{"formula": "amorphous InGaZnO4 of low density (5.24 g/cm³)", "case": "In atom (bonded to 5 O; 3.75 Å from the defect) at an O vacancy (charge 0; the missing O was bonded to 1 Ga and 3 Zn; nearest metals Ga at 1.6 Å, Zn at 1.7 Å, Zn at 2.5 Å, Zn at 2.6 Å and Zn at 3.7 Å)", "xc": "DFT-r2SCAN", "remark": "such values missed their lab check, which had only other elements; a learned potential made the glass", "¹¹⁵In quadrupolar coupling constant C_Q [MHz]": 188, "asymmetry parameter η of the electric field gradient tensor": 0.41}